Calculated properties

Crystal; Case; Theory; Remark; Result
substitutional Ti at the Ni site 1.6 Å below the Ni/Si-terminated NiSi(010) surface; b < a < c setting; BEEF-vdW on rescaled rev-vdW-DF2 geometries; "the same calculation in rev-vdW-DF2 missed its lab check on pure metals; a host atom moved far off its site"; "substitution energy ΔE_sub (Ti source: solid Ti, Ni sink: bulk ferromagnetic Ni) 0.39 eV; E_seg (vs. equivalent site 5.0 Å deep, negative when this site is preferred) -0.88 eV"
S-doped stepped Ru(10-15) (one dopant atom on the Ru site 2.3 Å below the surface); -; r2SCAN+rVV10 on rescaled rev-vdW-DF2 geometries; "the same calculation in rev-vdW-DF2 missed its lab check on pure metals; metastable, as the impurity lies over 1 eV lower away from the site"; "ΔE for host + H2S(g) → host with S replacing one Ru + H2(g) + Ru(s) 1.35 eV; E_seg (vs. equivalent site 3.9 Å deep, negative when this site is preferred) -0.62 eV"
Ta_W defect 4.4 Å below the W(110) surface; -; r2SCAN+rVV10 on rescaled rev-vdW-DF2 geometries; the same calculation in rev-vdW-DF2 missed its lab check on pure metals; substitution energy of Ta for W relative to bulk Ta and bulk W -0.53 eV
As_Mo defect 1.4 Å below the Mo(100) surface; -; r2SCAN+rVV10 on rescaled rev-vdW-DF2 geometries; the same calculation in rev-vdW-DF2 missed its lab check on pure metals; "formation energy of substitutional As at the Mo site relative to AsH3(g) − 3/2 H2(g) and Mo(s) -0.13 eV; E_seg (vs. equivalent site 4.6 Å deep, negative when this site is preferred) -0.23 eV"
substitutional O at the Al site 4.3 Å below the Al/Rh-terminated RhAl(110) surface; O shifts off the site during geometry optimization; BEEF-vdW on rescaled rev-vdW-DF2 geometries; the same calculation in rev-vdW-DF2 missed its lab check on pure metals; ΔE for host + H2O(g) → host with O replacing one Al + H2(g) + Al(s) 5.23 eV
Ta_Ti defect 2.2 Å below the Ti(0001) surface; -; BEEF-vdW on rescaled rev-vdW-DF2 geometries; "the same calculation in rev-vdW-DF2 missed its lab check on pure metals; magnetic, but relaxed without spin"; substitution energy of Ta for Ti relative to bulk Ta and bulk Ti 0.30 eV
Sb in place of one Si atom 4.1 Å below the Si-terminated NbSi2(10-12) surface; -; rev-vdW-DF2; this method missed its lab check on pure metals; formation energy of substitutional Sb at the Si site relative to SbH3(g) − 3/2 H2(g) and Si(s) -0.12 eV
Al-terminated γ-TiAl(110) surface with one topmost-layer Al atom replaced by O; Miller indices refer to the four-atom cell, O relaxes away from the lattice site; rev-vdW-DF2; this method missed its lab check on pure metals; "ΔE for host + H2O(g) → host with O replacing one Al + H2(g) + Al(s) -0.48 eV; E_seg (vs. equivalent site 5.5 Å deep, negative when this site is preferred) -0.75 eV"
Al-terminated Al3Ta(110) with one Ta atom 1.3 Å below the surface replaced by As; As shifts off the site during geometry optimization; rev-vdW-DF2; this method missed its lab check on pure metals; "formation energy of substitutional As at the Ta site relative to AsH3(g) − 3/2 H2(g) and Ta(s) 0.73 eV; E_seg (vs. equivalent site 4.0 Å deep, negative when this site is preferred) -0.54 eV"
single Sb_Al defect 4.0 Å beneath the Al-terminated Al3Ti(110) surface; -; r2SCAN+rVV10 on rescaled rev-vdW-DF2 geometries; the same calculation in rev-vdW-DF2 missed its lab check on pure metals; formation energy of substitutional Sb at the Al site relative to SbH3(g) − 3/2 H2(g) and Al(s) -0.81 eV
Mo in place of one Si atom 4.4 Å below the Si-terminated C54-TiSi2(111) surface; axes a < b < c; BEEF-vdW on rescaled rev-vdW-DF2 geometries; "the same calculation in rev-vdW-DF2 missed its lab check on pure metals; the clean surface is partly reconstructed"; substitution energy of Mo for Si relative to bulk Mo and bulk Si 1.63 eV
B_Ti in Ti5Si3(0001) (Si/Ti-terminated, site depth 1.1 Å); B shifts off the site during geometry optimization; rev-vdW-DF2; this method missed its lab check on pure metals; "formation energy of substitutional B at the Ti site relative to BH3(g) − 3/2 H2(g) and Ti(s) 1.88 eV; E_seg (vs. equivalent site 3.8 Å deep, negative when this site is preferred) 0.02 eV"